{"compound": "non-crystalline In–Ga–Zn oxide with [In]:[Ga]:[Zn] = 1:3:6", "system": "O atom (bonded to 1 In, 1 Ga and 1 Zn; 3.16 Å from the defect) at an O vacancy (charge 0; the missing O was bonded to 1 Ga and 3 Zn; nearest metals Ga at 1.6 Å, Zn at 1.7 Å, Zn at 1.8 Å, Zn at 2.7 Å and Zn at 3.0 Å)", "method": "r²SCAN", "remark": "not checked against measurements; a learned potential made the glass; with the core hole its sign may differ", "O 1s BE shift (initial state only) vs. mean O BE of the defect-free film [eV]": -0.09, "initial-state O 1s core-level binding energy shift relative to the same atom in the defect-free structure [eV]": -0.13}
{"compound": "HBr* → Br* + H* on tetragonal MoSi₂(112), Si termination, Br precoverage 6.5 nm⁻²", "system": "1.24 nm² cell", "method": "harmonic transition-state theory on RPBE//rev-vdW-DF2", "remark": "the layer has a lower arrangement that the search missed; the surface itself rearranges", "log10 γ (reaction probability per gas-phase collision with the surface, no blocking by the layer, 300 °C)": -11.2}